Simulation summary

When interstitial Ti diffusion in garnet Al₅O₁₂Y₃ (space group Ia3̄d) (net charge +4) is calculated with r²SCAN (remark: In r2SCAN a form with the displaced host atom further from the guest, or the host further rearranged, lies up to 0.2 eV below the lowest compact form), the migration barrier (in all three dimensions) is 1.43 eV.
We ran HSE06 on Br migration by the interstitial mechanism in SiC (space group P63mc) (4H, charge -1) and found that its migration barrier (within the (0 0 1) plane) is 1.02 eV.